Computed values

Task: estimate the r2SCAN+rVV10 result for HgZn2Te3 (#44).
Answer: bulk elastic modulus 49 GPa

Task: estimate the r2SCAN, against HSE06's band edges result for O-site F in H-type La2Si2O7.
Answer: F defect level depth (deepest level) 1.89 eV and acceptor CTL w.r.t. VBM 4.95 eV

Task: estimate the r2SCAN+rVV10 result for Sr2HgBi (#123).
Answer: formation enthalpy -0.87 eV/atom

Q: What does DFT-HSE06 give for LiIn2GaAs2Te2 (#115)?
A: The calculated E_gap is 1.21 eV.